HSE06 gives a neutral oxygen-site vacancy (site 2 of 6) in La3LuO6 (Pm) (30-atom cell, μ_i = μ_i(pure element)) an E_form of 6.70 eV.
vdW-DF-cx gives a hafnium dopant on a ruthenium site in tetragonal perovskite monostrontium ruthenate (I4/mcm) (substituted fraction x = 1/8) a density of states N(E) averaged over approximately E_F ± 0.4 eV of 0.525 states/eV per atom, a spin polarization P close to the Fermi level of -12.08 %, a total spin moment m_s of the cell of 11.2 μB and a largest single-site spin moment (m_max) of 1.223 μB.
WC predicts that the (100) surface of AgIn4 (I4/m) (10.3 Å film) (remark: doubtful) has a density of states N(E) averaged over approximately E_F ± 0.2 eV of 0.364 states/eV per atom.
PET-OMat-S (machine-learned potential) predicts that Mg2La3Cd (Amm2) has a bulk modulus B_0 of 31 GPa.
SevenNet-l3i5 (machine-learned potential) predicts that In5N2P3 (Cm) has a Debye temperature from elastic constants of 277.0 K.
r2SCAN+D3(BJ) gives Hf3VO8 (C2/m) a calculated maximum gap around the Fermi energy of 0.785 eV and a calculated occupied-unoccupied gap of 0.550 eV.
r2SCAN gives Co substituting for Pt in Ba6PtNi (P-31c) (1 in 4) a substitution energy E_sub of 3.73 eV.
HISS gives a 2D slab of LaPtI (P-3m1) (layer count 2) a conduction band minimum below the vacuum level of 3.92 eV.